Compound  Space group  Method  Result
O$_{6}$PPbV  P2$_{1}$/c  r2SCAN  d$_{NN}$(P–O) 1.53 Å; d$_{NN}$(V–O) 1.63 Å; d$_{NN}$(Pb–O) 2.39 Å
NaCaGeBr5  C2/c  r2SCAN+rVV10  d$_{NN}$(Ge–Br) 2.53 Å; d$_{NN}$(Ca–Br) 2.85 Å; d$_{NN}$(Na–Br) 2.94 Å
Ca3MgRh8  R3m  HSE06  computed energy band gap 0.00 eV
Na2CeCu2Te4  C2/m  HSE06  maximum magnitude of the atomic-sphere moment μ(Ce) 0.92 Bohr magnetons
SrPdAu4  F-43m  r2SCAN  average atomic basin volume of strontium from Bader analysis 16.8 Å3; average atomic basin volume of palladium from Bader analysis 21.9 Å3; average atomic basin volume of gold from Bader analysis 20.4 Å3
Al$_{6}$Tc  Cmcm  r2SCAN  interband ε$_{2}$ at 3 eV 32; interband ε$_{2}$ at 5 eV 10
F$_{12}$Rb$_{6}$Ti  R-3  r2SCAN  spontaneous magnetization 0.057 T; P(E$_{F}$) -100 %
Ca$_{3}$Cu$_{4}$Si$_{4}$  Immm  r2SCAN  incompressibility 86 GPa
Sc2Ru3Si5  Ibam  r2SCAN  average atomic basin volume of scandium from Bader analysis 11.0 Å3; average atomic basin volume of ruthenium from Bader analysis 19.8 Å3; average atomic basin volume of silicon from Bader analysis 14.3 Å3
PdSbSe  P2$_{1}$3  r2SCAN  V$_{zz}$(Sb) 24.2 ×10²¹ V/m²; EFG asymmetry parameter η at the Sb site 0.00; absolute value of the nuclear quadrupole coupling constant of antimony 318 MHz; highest zero-field quadrupole resonance frequency of the Sb nuclei 95.3 MHz; V$_{zz}$(Se) 9.14 ×10²¹ V/m²; EFG asymmetry parameter η at the Se site 0.00
silver tetrafluoroaurate  C2/c  r2SCAN+rVV10  d$_{NN}$(Au–F) 1.94 Å; d$_{NN}$(Ag–F) 2.47 Å
B$_{2}$Bi$_{2}$O$_{7}$Sr  P6$_{3}$/m  r2SCAN+rVV10  2p orbital population per O atom (occupied states) 5.0; occupied O 2p band center relative to the valence band maximum -2.87 eV